First-principles data

formula & space group & method & structural energy difference relative to the Pm$\bar{3}$m form [meV/atom] \\
\hline
Pt3 Rh1 & P4/mmm & RPA@r²SCAN & 5.97 \\
KTaO3 & Cmmm & PET-OMat-S (machine-learned potential) & 28.65 \\